Computed values

compound	space group	theory	volume per atom [Å³ per atom]
In₂MoO₅	P1	r2SCAN+U	12.5
ThFeC	P4₂/mmc	DFT-PBEsol	16.4